Computed values

Calculations on the reaction [C6H6N]* + HfCl4 → Cl* + [C6H6N]HfCl3 at a full inhibitor layer of aniline (bound by aniline + OH* → C6H6N* + H2O; 4.6 per nm²), less one molecule per cell, on OH-terminated monoclinic HfO<sub>2</sub>(-111) (2.3 terminal and 2.3 bridging OH nm⁻²) (at a gas pressure of 10 Pa, in a 1.31 nm² simulation cell) with transition-state theory on optB88-vdW//r2SCAN+rVV10 (remark: not checked against measurements; from a constrained structure, not a true saddle; the top may be a constrained point on the way into the layer; with estimated vibrations) yield a log10 of the site-normalized net reaction rate in s⁻¹ at 150 °C, with competing channels neglected of -0.9, a log10 of the site-normalized net reaction rate in s⁻¹ at 250 °C, with competing channels neglected of -0.8 and a log10 of the site-normalized net reaction rate in s⁻¹ at 350 °C, with competing channels neglected of -0.9.

With transition-state theory on r2SCAN+rVV10, we obtain for the reaction O-H* + CoCp(CO)2 → O-Co(CO)2* + CpH (CoCp(CO)2 = dicarbonyl(cyclopentadienyl)cobalt) at a full inhibitor layer of acetic acid (bound by AcOH + OH* → C2H3O2* + H2O; 3.4 per nm²), less one molecule per cell, on OH-terminated amorphous SiO<sub>2</sub> (4.1 OH nm⁻²) (at a gas pressure of 10 Pa, in a 1.45 nm² simulation cell) (remark: not checked against measurements; one patch of a glass that a learned potential made; the slab has a lower form; with estimated vibrations) a log10 of the site-normalized net reaction rate in s⁻¹ at 150 °C, with competing channels neglected of -18.1, a log10 of the site-normalized net reaction rate in s⁻¹ at 250 °C, with competing channels neglected of -14.8 and a log10 of the site-normalized net reaction rate in s⁻¹ at 350 °C, with competing channels neglected of -12.4.